Calculated properties

We ran r2SCAN+rVV10 on tin bismuth sulfide (SnBi4S7) (P-3m1, No. 164) ([11-20] axis strained uniaxially by -1.2%) and found that its volume is 25.7 Å³/atom.